Computed values

| Formula | Case | Method | Remark | C_Q (e²qQ/h) of ¹¹⁵In [MHz] | Quadrupolar asymmetry parameter ηQ |
|---|---|---|---|---|---|
| low-density a-InGaZnO4 model with ρ = 5.24 g·cm⁻³ | In atom (bonded to 5 O at 2.05 to 2.22 Å), defect-free, melt-quenched sample 1 | r2SCAN | such values missed their lab check, which had only other elements; a learned potential made the glass | -170 | 0.53 |